Computed values

r2SCAN on HSE06 geometries run on wurtzite gallium mononitride in P6₃mc, Beᵢ–Mn_Ga, charge +1, spin 5/2, about Cs symmetry, nucleus: Ga with 4 N at 1.91 to 1.97 Å, 3.21 Å from the atom with the most spin (remark: the isotropic part lacks core polarization; in a test radical the isotropic part was over 25% off the all-electron value) finished: isotropic hf interaction constant a of ⁶⁹Ga = 15.8 MHz, dipolar hyperfine coupling T(⁶⁹Ga) (A∥ = A_iso + 2T) = 0.96 MHz